Rb3RhCl2F4 (space group C2/m)
functional: LDA
remark: doubtful: it includes the strain energy of another functional's geometry
mixing enthalpy with respect to P-3m1 Rb3RhCl6 and P-3m1 Rb3RhF6: 5.702 meV/atom